Simulation summary

When Re2VSe5Te [Cm] is calculated with r2SCAN+D3(BJ), the average distance d_avg from Re to the 6 nearest atoms is 2.533 angstrom.